Computed values

Compound  Symmetry  Case  Functional  Density of states within about 0.4 eV of the Fermi level [states/eV per atom]
MgPd2Ga  Fm-3m  neutral Pd-on-Mg antisite, 32-atom cell  HSE06 hybrid DFT  0.305